First-principles data

We ran r²SCAN on an O atom (bonded to 1 In, 1 Ga and 2 Zn; 3.83 Å from the defect) at an O vacancy holding one H (charge -1; as H on metal; the missing O was bonded to 2 In, 1 Ga and 1 Zn; nearest metals In at 1.3 Å, In at 2.1 Å, Ga at 2.3 Å, Zn at 2.7 Å and Ga at 3.4 Å) in a-InGaZnO4 cooled at a rate of 3 × 10¹² K/s (remark: not checked against measurements; a learned potential made the glass; metals trap two of the electrons, and in HSE06 such forms are almost never as stable as charge +1; without the cell's charged background, about 0.2 eV higher per unit of positive charge; with the core hole its sign may differ) and found that its initial-state O 1s core-level shift (CLS) from the mean O binding energy in the defect-free film is 0.38 eV and its initial-state O 1s core-level shift (CLS) from the same atom's binding energy in the pristine structure is 0.09 eV. We ran r²SCAN on an O atom (bonded to 1 In, 1 Ga and 2 Zn; 3.12 Å from the defect) at an O vacancy holding one H (charge +1; as H on metal; the missing O was bonded to 1 In and 2 Zn; nearest metals Zn at 1.9 Å, In at 2.1 Å, Zn at 2.4 Å, Zn at 3.0 Å and Zn at 3.0 Å) in amorphous In-Ga-Zn oxide (In:Ga:Zn = 1:3:6) (remark: not checked against measurements; a learned potential made the glass; without the cell's charged background, about 0.2 eV higher per unit of positive charge; with the core hole its sign may differ) and found that its initial-state O 1s core-level shift (CLS) from the mean O binding energy in the defect-free film is 0.19 eV and its initial-state O 1s core-level shift (CLS) from the same atom's binding energy in the pristine structure is 0.21 eV. We ran r²SCAN on an O atom (bonded to 2 In and 1 Ga; 3.10 Å from the defect) at an O vacancy holding one H (charge +1; as H on metal; the missing O was bonded to 3 In and 1 Ga; nearest metals Ga at 1.8 Å, In at 2.4 Å, In at 2.5 Å, In at 2.5 Å and Ga at 3.6 Å) in amorphous InGaZnO_x (In/Ga/Zn molar ratio 2/1/2) (remark: not checked against measurements; a learned potential made the glass; without the cell's charged background, about 0.2 eV higher per unit of positive charge; with the core hole its sign may differ) and found that its initial-state O 1s core-level shift (CLS) from the mean O binding energy in the defect-free film is -0.35 eV and its initial-state O 1s core-level shift (CLS) from the same atom's binding energy in the pristine structure is 0.16 eV. We ran r²SCAN on an O atom (bonded to 1 Ga and 3 Zn; 3.69 Å from the defect) at an O vacancy (charge 0; the missing O was bonded to 1 In, 1 Ga and 1 Zn; nearest metals In at 1.9 Å, Zn at 2.0 Å, Ga at 2.0 Å, Zn at 3.2 Å and Zn at 3.3 Å) in amorphous InGaZnO_x (In/Ga/Zn molar ratio 1/1/4) (remark: not checked against measurements; a learned potential made the glass; it may ionize in a larger cell; with the core hole its sign may differ) and found that its initial-state O 1s core-level shift (CLS) from the mean O binding energy in the defect-free film is -0.08 eV and its initial-state O 1s core-level shift (CLS) from the same atom's binding energy in the pristine structure is -0.07 eV. We ran r²SCAN on an O atom (bonded to 1 In and 2 Ga; 3.78 Å from the defect) at interstitial H (charge -1; as H on metal; nearest metals In at 2.0 Å, Ga at 2.1 Å, In at 2.2 Å, Ga at 2.6 Å and Ga at 3.0 Å) in amorphous InGaZnO_x (In/Ga/Zn molar ratio 2/2/1) (remark: not checked against measurements; a learned potential made the glass; usually not the lowest form at this charge; without the cell's charged background, about 0.2 eV higher per unit of positive charge; with the core hole its sign may differ) and found that its initial-state O 1s core-level shift (CLS) from the mean O binding energy in the defect-free film is -0.47 eV and its initial-state O 1s core-level shift (CLS) from the same atom's binding energy in the pristine structure is -0.10 eV. We ran r²SCAN on an O atom (bonded to 1 Ga and 2 Zn; 3.14 Å from the defect) at an O vacancy holding one H (charge -1; as H on metal; the missing O was bonded to 2 Ga and 2 Zn; nearest metals Ga at 1.3 Å, Zn at 1.8 Å, Zn at 2.1 Å, Zn at 3.2 Å and Zn at 3.4 Å) in amorphous Ga-Zn-O with Ga:Zn = 1:1 (remark: not checked against measurements; a learned potential made the glass; metals trap two of the electrons, and in HSE06 such forms are almost never as stable as charge +1; without the cell's charged background, about 0.2 eV higher per unit of positive charge; with the core hole its sign may differ) and found that its initial-state O 1s core-level shift (CLS) from the mean O binding energy in the defect-free film is -0.30 eV and its initial-state O 1s core-level shift (CLS) from the same atom's binding energy in the pristine structure is 0.02 eV. When an O atom (bonded to 3 In and 1 Ga; 2.83 Å from the defect) at interstitial H (charge +1; as a hydroxyl; nearest metals Ga at 2.4 Å, In at 2.5 Å, Ga at 2.6 Å, In at 2.7 Å and Ga at 2.8 Å) in amorphous In-Ga-O with In:Ga = 1:2 is calculated with r²SCAN (remark: not checked against measurements; a learned potential made the glass; without the cell's charged background, about 0.2 eV higher per unit of positive charge; with the core hole its sign may differ), the initial-state O 1s core-level shift (CLS) from the mean O binding energy in the defect-free film is 0.44 eV and the initial-state O 1s core-level shift (CLS) from the same atom's binding energy in the pristine structure is 0.13 eV. We ran r²SCAN on an O atom (bonded to 3 In; 2.54 Å from the defect) at an O vacancy holding one H (charge -1; as H on metal; the missing O was bonded to 2 In and 2 Ga; nearest metals Ga at 1.8 Å, Ga at 2.2 Å, In at 2.3 Å, In at 2.3 Å and Ga at 3.4 Å) in amorphous InGaZnO_x (In/Ga/Zn molar ratio 4/1/1) (remark: not checked against measurements; a learned potential made the glass; the structure isn't a minimum in HSE06; it may ionize in a larger cell; metals trap two of the electrons, and in HSE06 such forms are almost never as stable as charge +1; without the cell's charged background, about 0.2 eV higher per unit of positive charge; with the core hole its sign may differ) and found that its initial-state O 1s core-level shift (CLS) from the mean O binding energy in the defect-free film is -0.23 eV and its initial-state O 1s core-level shift (CLS) from the same atom's binding energy in the pristine structure is 0.00 eV. When an O atom (bonded to 1 In and 2 Ga; 2.90 Å from the defect) at an O vacancy (charge 0; the missing O was bonded to 1 In and 2 Ga; nearest metals In at 1.7 Å, Ga at 1.8 Å, Ga at 2.5 Å, Ga at 3.3 Å and In at 3.4 Å) in amorphous In-Ga-O with In:Ga = 2:1 is calculated with r²SCAN (remark: not checked against measurements; a learned potential made the glass; includes a lasting rearrangement of the glass; with the core hole its sign may differ), the initial-state O 1s core-level shift (CLS) from the mean O binding energy in the defect-free film is 0.08 eV and the initial-state O 1s core-level shift (CLS) from the same atom's binding energy in the pristine structure is 0.03 eV. We ran r²SCAN on an O atom (bonded to 1 In, 1 Ga and 1 Zn; 2.93 Å from the defect) at interstitial H (charge -1; as a hydroxyl; nearest metals Zn at 2.1 Å, Zn at 2.3 Å, Ga at 2.3 Å, In at 2.7 Å and In at 3.0 Å) in amorphous In-Ga-Zn oxide (In:Ga:Zn = 2:1:1) (remark: not checked against measurements; a learned potential made the glass; it may ionize in a larger cell; metals trap two of the electrons, and in HSE06 such forms are almost never as stable as charge +1; without the cell's charged background, about 0.2 eV higher per unit of positive charge; with the core hole its sign may differ) and found that its initial-state O 1s core-level shift (CLS) from the mean O binding energy in the defect-free film is -0.30 eV and its initial-state O 1s core-level shift (CLS) from the same atom's binding energy in the pristine structure is 0.17 eV. When an O atom (of a hydroxyl; neighbours Ga at 1.85 Å (which has 4 O), Zn at 2.00 Å (3 O); H at 0.983 Å; 0.98 Å from the defect) at interstitial H (charge -1; as a hydroxyl; nearest metals Ga at 2.5 Å, Zn at 2.5 Å, Ga at 2.6 Å, In at 3.0 Å and Zn at 3.4 Å) in amorphous InGaZnO_x (In/Ga/Zn molar ratio 1/3/2) is calculated with r²SCAN (remark: not checked against measurements; a learned potential made the glass; metals trap two of the electrons, and in HSE06 such forms are almost never as stable as charge +1; without the cell's charged background, about 0.2 eV higher per unit of positive charge; with the core hole its sign may differ), the initial-state O 1s core-level shift (CLS) from the mean O binding energy in the defect-free film is 0.38 eV and the initial-state O 1s core-level shift (CLS) from the same atom's binding energy in the pristine structure is -0.25 eV. We ran r²SCAN on an O atom (bonded to 2 In and 2 Zn; 2.87 Å from the defect) at an O vacancy (charge 0; the missing O was bonded to 2 In and 2 Zn; nearest metals In at 1.4 Å, Zn at 2.1 Å, In at 2.7 Å, Zn at 3.2 Å and Zn at 3.3 Å) in amorphous In-Zn oxide (In:Zn = 1:3) (remark: not checked against measurements; a learned potential made the glass; includes a lasting rearrangement of the glass; with the core hole its sign may differ) and found that its initial-state O 1s core-level shift (CLS) from the mean O binding energy in the defect-free film is 0.29 eV and its initial-state O 1s core-level shift (CLS) from the same atom's binding energy in the pristine structure is 0.26 eV.